First-principles data

Task: estimate the r2SCAN+rVV10//rev-vdW-DF2 result for the reaction Ir(C2H4)2(Cp)* → Ir(cyclo[CCHCHCHCH])(C2H4)2* + H* on Ir(211) (remark: the same calculation in rev-vdW-DF2 missed its lab check; an adsorbate's ring lies on the surface, and has nearly left its metal; the barrier may be far too high, as the path may not begin at the reactant's lowest pose; it probably has a faster way to split).
Answer: activation barrier relative to the adsorbed reactant 1.07 eV

Task: estimate the optB88-vdW//rev-vdW-DF2 result for the reaction SiH2I2* → SiH2I* + I* on Si-terminated NbSi2(10-12) precovered with 9.1 Cl per nm² (1.53 nm² cell) (remark: the same calculation in rev-vdW-DF2 missed its lab check on clean surfaces' barriers; the surface itself rearranges; the layer rearranges into a lower form than its reference; it may split as it lands; the layer has a lower arrangement that the search missed; counts from the reactant's rearranged layer; the top may be too high, as its layer is in a higher form than the reactant's; the search may have missed a lower arrangement of the layer; may include a further rebuilding of the surface).
Answer: activation barrier relative to the adsorbed reactant 2.79 eV

Q: What does RPBE//rev-vdW-DF2 give for the reaction Hf(N(CH3)2)3(NH2)(Cp)* → Hf(N(CH3)2)3Cp(NH)* + H* on Hf/N-terminated HfN(100) (remark: only an estimate, as no saddle converged)?
A: The activation barrier relative to the adsorbed reactant is 1.11 eV.

Q: What does RPBE//rev-vdW-DF2 give for the reaction Cu(hfac)(cod)* → Cu(CF3C(O)CC(CF3)O)(cod)* + H* on Al/Cu-terminated θ-CuAl2(101) (cod: 1,5-cyclooctadiene, hfac: hexafluoroacetylacetonate) (remark: the surface itself rearranges; the barrier may be too low, as DFT didn't follow the whole path; a much lower path may exist; it probably has a faster way to split)?
A: The activation barrier relative to the adsorbed reactant is 1.82 eV and the saddle-point energy with respect to the gaseous reactant is 1.56 eV.